Calculated properties

Crystal & Space group & System & Theory & Remark & Result \\
\hline
CuNiCo$_4$ & R3 & neutral Cu vacancy, 24-atom host supercell & r2SCAN meta-GGA & - & average DOS within approximately ±0.4 eV of the Fermi level 0.833 states/eV per atom; spin polarisation in the vicinity of the Fermi level -70.51 %; total spin moment per cell 32.57 μ_B; highest spin moment of any atom 1.992 μ_B \\
NbTa$_2$TiC$_3$ & R3m & neutral Ti antisite on the Ta site (site 1 of 2), 28-atom host supercell & BLYP & - & average DOS within approximately ±0.4 eV of the Fermi level 0.522 states/eV per atom \\
Pt$_2$SrO$_6$ & P$\bar{3}$1m & - & optB88-vdW & - & average DOS within approximately ±0.4 eV of the Fermi level 0.800 states/eV per atom \\
SnCuPd$_2$ & P4/mmm & neutral Pd vacancy (next to 4 Cu, 4 Pd and 4 Sn), 32-atom host supercell & r2SCAN meta-GGA & - & average DOS within approximately ±0.4 eV of the Fermi level 0.450 states/eV per atom \\
VMoRu & P4/nmm & - & r2SCAN meta-GGA & - & average DOS within approximately ±0.4 eV of the Fermi level 0.699 states/eV per atom \\
PdPtGe$_4$ & R$\bar{3}$m & - & r2SCAN meta-GGA & - & average DOS within approximately ±0.4 eV of the Fermi level 0.367 states/eV per atom \\
NiCu$_3$Ca$_8$ & Pm & - & DFT (PBEsol) & - & average DOS within approximately ±0.4 eV of the Fermi level 0.755 states/eV per atom; mixing energy relative to Ca$_2$Ni and Ca$_2$Cu in the Pnma structure -1.064 meV atom⁻¹ \\
GaPdHf & P$\bar{6}$2c & In dopant on a Pd site (10-fold site), on 1 of 12 sublattice sites & r2SCAN meta-GGA & - & average DOS within approximately ±0.4 eV of the Fermi level 0.353 states/eV per atom \\
Mn$_8$WNb$_3$ & P3m1 & Cu dopant on a Mn site (site 2 of 4), on 1 of 24 sublattice sites & DFT (PBEsol) & - & average DOS within approximately ±0.4 eV of the Fermi level 1.326 states/eV per atom \\
ikunolite (Bi4S3) & R-3m & Se substituting for S (6-fold site), 1 in 12 & rVV10 & - & average DOS within approximately ±0.4 eV of the Fermi level 0.220 states/eV per atom \\
Rh$_3$Ti$_2$Mg & P4/mmm & neutral Rh vacancy (next to 4 Mg, 6 Rh and 4 Ti), 24-atom host supercell & r2SCAN meta-GGA & - & average DOS within approximately ±0.4 eV of the Fermi level 0.721 states/eV per atom \\
Al$_5$Co & P$\bar{3}$m1 & - & AM05+SOC & - & average DOS within approximately ±0.4 eV of the Fermi level 0.519 states/eV per atom; highest spin moment of any atom 0.529 μ_B; maximum absolute m$_{orb}$ over all atomic sites 0.018 μ_B \\
SnZr$_4$Se$_5$Te$_5$ & P3m1 & As dopant on a Te site (site 5 of 5), on 1 of 15 sublattice sites & HSEsol & - & average DOS within approximately ±0.4 eV of the Fermi level 0.162 states/eV per atom \\
Sn$_2$Ge$_{13}$Si & Cm & neutral Sn self-interstitial, 32-atom host supercell & HSEsol & doubtful: a label or description may not fit the structure that was computed & average DOS within approximately ±0.4 eV of the Fermi level 0.062 states/eV per atom \\
rock-salt GaTe & Fm-3m & Sn substituting for Ga, 1 in 27 & r²SCAN+SOC & doubtful & average DOS within approximately ±0.4 eV of the Fermi level 0.474 states/eV per atom \\
MoVSe2Te2 & P3m1 & Sb substituting for Mo, 1 in 4 & rVV10 & - & average DOS within approximately ±0.4 eV of the Fermi level 0.597 states/eV per atom; spin polarisation in the vicinity of the Fermi level -9.16 %; total spin moment per cell 3.643 μ_B; highest spin moment of any atom 0.915 μ_B \\
Ga$_2$PdPtTi$_2$ & P$\bar{6}$m2 & Hg dopant on a Ga site (next to 3 Pd, 2 Pt and 6 Ti), doped with 25% mercury & DFT (PBEsol) & - & average DOS within approximately ±0.4 eV of the Fermi level 0.620 states/eV per atom \\
SrMg2Pt & R3m & - & rev-vdW-DF2 & - & average DOS within approximately ±0.4 eV of the Fermi level 0.516 states/eV per atom \\
Zr$_2$Hf$_3$C$_5$ & I4/mmm & neutral Hf vacancy (site 2 of 2), 50-atom host supercell & SG4 & - & average DOS within approximately ±0.4 eV of the Fermi level 0.240 states/eV per atom \\
ZnCu$_3$ & C2/m & neutral Cu vacancy (site 3 of 3), 32-atom host supercell & HSEsol & - & average DOS within approximately ±0.4 eV of the Fermi level 0.213 states/eV per atom \\
Ga$_3$ZnY$_4$ & Pmm2 & neutral Zn antisite on the Y site (next to 6 Ga and 1 Zn), 32-atom host supercell & HSE06 hybrid DFT & - & average DOS within approximately ±0.4 eV of the Fermi level 0.611 states/eV per atom \\
ScY$_3$O & Pm$\bar{3}$m & - & HSE06 hybrid DFT & - & average DOS within approximately ±0.4 eV of the Fermi level 0.993 states/eV per atom \\
CoFeSi & P$\bar{6}$2m & - & r2SCAN meta-GGA & - & average DOS within approximately ±0.4 eV of the Fermi level 0.491 states/eV per atom; spin polarisation in the vicinity of the Fermi level -58.15 %; highest spin moment of any atom 2.602 μ_B \\
Ta3TiC2Sn2 & P3m1 & neutral N interstitial, 32-atom cell & HSE06 hybrid DFT & - & average DOS within approximately ±0.4 eV of the Fermi level 0.372 states/eV per atom \\